Computed values

PBEsol ΔSCF on r2SCAN+rVV10 geometries gives a surface F atom (bonded to Hf; 0.5 Å below the adsorbate-free surface's top heavy atom) beside intact adsorbed MeOH on surface-fluorinated ($\bar{1}$11)-oriented monoclinic HfO$_{2}$ (fluorine areal density 18.3 nm⁻²) (areal coverage of 0.76 per square nanometer) (remark: its lab check passed, but had no case like this; the surface is metastable, as it has a lower form; a bond of the surface opens) a F 1s core ionization energy (relative to the vacuum level of the surface with no adsorbate, calibrated using one experimental peak) of 691.08 eV. PBEsol ΔSCF on r2SCAN+rVV10 geometries predicts that an F atom (bonded to C; one of 6 alike) of intact adsorbed hexafluorobutadiene on bare RuAl(110) (coverage 1.00 per nm²) (remark: its lab check passed, but had no case like this; at best metastable, as a reacted form is lower) has an E$_{B}$(F 1s) (E$_{F}$ = 0, calibrated to one experimental line) of 685.97 eV.